First-principles data

monoclinic HfO₂ (space group P2₁/c, No. 14), N at an interstitial site complexed with O-site S (Nᵢ–S_{O}) by HSE06 (remark: S_O–N_i(-1) can rearrange into a lower defect; S_O–N_i can rearrange into a lower defect; a level of S_O–N_i may be missing) → magnetic moment (q = -1) 0 μ_B